Simulation summary

Within r²SCAN, Nb10Ta (space group C2/m, #12) is found to have a near-Fermi-level density of states (DOS, window half-width ≈ 0.4 eV) of 1.369 states/eV per atom. Within TM, MoFe4Au (space group F-43m) (+1% biaxial strain in the (001) plane) (remark: doubtful) is found to have a near-Fermi-level density of states (DOS, window half-width ≈ 0.2 eV) of 0.668 states/eV per atom, a spin polarization around the Fermi energy of 7.04 % and a maximum site-projected spin moment of 1.891 Bohr magnetons.